First-principles data

Calculations on Bi₂PdSr (space group P2₁/m) (spin-restricted) with r²SCAN yield a density of 8.83 g/cm³, a cohesive energy of 3.27 eV/atom and a states at Fermi level of 0.461 per eV per atom.

With r²SCAN, we obtain for NbPdAgO₄ (space group Pca2₁) a density of 7.07 g/cm³, an energy above competing phases of 43 meV/atom and a cohesive energy of 5.16 eV/atom.